First-principles data

SrPbBr4 in I41/amd
functional: r²SCAN+rVV10
mass density: 5.18 g cm⁻³
energy above the lowest-energy combination of other phases: 32 meV per atom
atomisation energy per atom: 3.54 eV/atom

Ca2BiO2(AsO4) in Cmc21
functional: r2SCAN meta-GGA
mass density: 5.20 g cm⁻³
energy above the lowest-energy combination of other phases: -43 meV per atom
atomisation energy per atom: 4.94 eV/atom

LiB2 in P6/mmm
functional: r2SCAN meta-GGA
mass density: 1.79 g cm⁻³
atomisation energy per atom: 4.67 eV/atom
DOS(E_F): 0.23 per eV per atom

CsSn2 in P63/mmc
functional: r2SCAN meta-GGA
mass density: 4.87 g cm⁻³
energy above the lowest-energy combination of other phases: 51 meV per atom
atomisation energy per atom: 2.66 eV/atom
DOS(E_F): 0.44 per eV per atom